Computed values

- Cu₃Ta (space group Pm3̄m): SevenNet-l3i5 (machine-learned potential) (remark: without LO-TO splitting) highest Γ-point phonon frequency 145 cm⁻¹
- Mg₂OS (space group Pmmn): hybrid DFT (HSE06) theoretical band gap 4.4 eV
- ordered Hg₀.₂Zn₀.₈Te (space group Imm2): DFT-PBEsol formation energy per atom -0.3 eV per atom
- ordered Na₀.₅Li₀.₅BeSb (space group P3̄m1), ε_[112̄0] = +3.6%, uniaxial: DFT-PBEsol theoretical band gap 0.6 eV
- Ca₃SbCl₃ (space group Pm3̄m): DFT-PBEsol bulk modulus 35 GPa
- wurtzite ZnO (space group P6₃mc), under biaxial strain of -2.4% in the (101̄0) plane: DFT-PBEsol theoretical minimum vertical band gap 0.697 eV [lab value: unstrained ZnO (wurtzite, P63mc): band gap 3.2 eV]
- ordered Cs₀.₅Rb₀.₅KZnO₂ (space group Amm2): DFT-PBEsol isotropic shear modulus μ (Hill approximation) 10.96 GPa, aggregate Young's modulus Y (VRH) 29.16 GPa, Γ-point frequency of the computational cell's topmost phonon branch 765.6 cm⁻¹, mixing enthalpy with respect to I4mm RbKZnO₂ and I4mm CsKZnO₂ 2.838 meV/atom, Poisson's ratio (Hill) 0.330, vL (polycrystal) 3.437 km s⁻¹
- AgCuZnGeSe4 (space group I-4): PET-OMat-S (machine-learned potential) lowest zone-center optical phonon frequency (negative if imaginary) 43.42 cm⁻¹, orientation-averaged phonon thermal conductivity at 300 K 1.866 W/(m K), lattice contribution to the thermal conductivity normal to the c axis at 300 K 1.901 W/(m K), lattice contribution to the c-axis thermal conductivity at 300 K 1.796 W/(m K), mean κ_lat of the monoisotopic crystal at T = 300 K 1.877 W/(m K)